DFT results

freestanding ZrO2 membrane with (100) faces and 6 cation layers, derived from the monoclinic P21/c polymorph, with 1 adsorbed H2O per face in a 28 Å² surface unit cell
functional: r²SCAN+rVV10
remark: the same calculation in HSE06 missed its lab check; sensitive to the arrangement of H; the k-mesh can miss a band edge
ionisation energy (from the bulk band edge, mean of both faces): 6.92 eV

free-standing (111) slab of polar orthorhombic (Pca21) HfO2 with 5 cation layers, c as the polar axis, uptake of 1 NH3 per surface in a 45 Å² cell
functional: r²SCAN+rVV10
remark: the same calculation in HSE06 missed its lab check; sensitive to the arrangement of H; the k-mesh can miss a band edge
ionisation energy (from the bulk band edge, polarization's positive face): 5.08 eV
ionisation energy (from the bulk band edge, polarization's negative face): 7.06 eV

freestanding (100)-oriented film of rocksalt MgO (Fm-3m, 8 cation layers thick), 2×2 slab model with a 35 Å² cross section, 2 H2O added to each of its two faces
functional: r²SCAN+rVV10
remark: the same calculation in HSE06 missed its lab check; sensitive to the arrangement of H; the k-mesh can miss a band edge
ionisation energy (from the bulk band edge, mean of both faces): 5.64 eV

substrate-free ultrathin film of anatase-type TiO2 (parent space group I41/amd, (100) orientation, 8 cation layers), 2×1 slab model with a 72 Å² cross section, 2 NH3 added to each of its two faces
functional: r²SCAN+rVV10
remark: not checked against measurements; sensitive to the arrangement of H; the k-mesh can miss a band edge
ionisation energy (mean of both faces): 6.21 eV
electron affinity (mean of both faces): 3.36 eV
computed band gap (counting any surface states): 2.86 eV

substrate-free GeO2 film (tetragonal rutile, P42/mnm) with (101) orientation and 6 layers of cations, 2×1 slab model with a 46 Å² cross section, 5 H2O added to each of its two faces
functional: one-shot HSE06 on r²SCAN+rVV10 orbitals and geometries
remark: not checked against measurements; some molecules are loosely bound and turn easily; sensitive to the arrangement of H; the k-mesh can miss a band edge
ionisation energy (mean of both faces): 7.94 eV
electron affinity (mean of both faces): 3.81 eV
computed band gap (counting any surface states): 4.13 eV

free-standing (011) slab of polar orthorhombic (Pca21) Hf0.5Zr0.5O2 with 6 cation layers, spontaneous polarization along c, Hf and Zr on alternating atomic planes, 1 × 2 lateral cell, positive face gains and negative face loses 1 O²⁻ per 75 Å²
functional: r²SCAN+rVV10
remark: the same calculation in HSE06 missed its lab check; the k-mesh can miss a band edge
ionisation energy (from the bulk band edge, polarization's positive face): 6.42 eV
ionisation energy (from the bulk band edge, polarization's negative face): 6.13 eV

a free-standing (0001) film of 8 cation layers cut from α (corundum, R-3c) Al2O3, indexed on a 4.8 × 4.8 × 13.0 Å cell, with 2 HF taken up on each face per 20 Å² cell
functional: one-shot HSE06 on r²SCAN+rVV10 orbitals and geometries
remark: this method missed its lab check; sensitive to the arrangement of H; the k-mesh can miss a band edge
ionisation energy (from the bulk band edge, face with the higher vacuum level): 8.16 eV
ionisation energy (from the bulk band edge, face with the lower vacuum level): 6.67 eV

free-standing α-Ga2O3(0001) slab (corundum, R-3c) with 10 cation layers, indexing cell: 5.0 × 5.0 × 13.4 Å, adsorbates: none
functional: one-shot HSE06 on r²SCAN+rVV10 orbitals and geometries
remark: not checked against measurements; the k-mesh can miss a band edge
ionisation energy (mean of both faces): 7.95 eV
electron affinity (mean of both faces): 3.33 eV
computed band gap (counting any surface states): 4.61 eV

a free-standing (-111) film of 6 cation layers cut from monoclinic (P21/c) HfO2, bare, doped with 1 Si for Hf per 44 Å² cell, dopants in the second cation layer
functional: one-shot HSE06 on r²SCAN+rVV10 orbitals and geometries
remark: not checked against measurements; the k-mesh can miss a band edge
ionisation energy (face near the dopants): 7.51 eV
ionisation energy (far face): 7.60 eV
electron affinity (face near the dopants): 2.04 eV
electron affinity (far face): 2.14 eV
computed band gap (counting any surface states): 5.47 eV

substrate-free SnO2 film (tetragonal rutile, P42/mnm) with (100) orientation and 6 layers of cations, nothing adsorbed on either face
functional: r²SCAN+rVV10
remark: the same calculation in HSE06 missed its lab check; the k-mesh can miss a band edge
ionisation energy (from the bulk band edge, mean of both faces): 8.36 eV

a free-standing (11-20) film of 10 cation layers cut from wurtzite (P63mc) ZnO, with 3 H2O taken up on each face per 29 Å² cell
functional: r²SCAN+rVV10
remark: the same calculation in HSE06 missed its lab check; some molecules are loosely bound and turn easily; sensitive to the arrangement of H; the k-mesh can miss a band edge
ionisation energy (from the bulk band edge, mean of both faces): 5.38 eV

a free-standing (101) film of 6 cation layers cut from tetragonal (P42/nmc) HfO2, indexed on a 3.6 × 3.6 × 5.2 Å cell, bare, doped with 1 Mg for Hf and 1 O vacancy per 45 Å² cell, dopants in the second cation layer
functional: r²SCAN+rVV10
remark: not checked against measurements; the doped film is only metastable; the k-mesh can miss a band edge
ionisation energy (face near the dopants): 6.48 eV
ionisation energy (far face): 7.16 eV
electron affinity (face near the dopants): 2.45 eV
electron affinity (far face): 3.14 eV
computed band gap (counting any surface states): 4.03 eV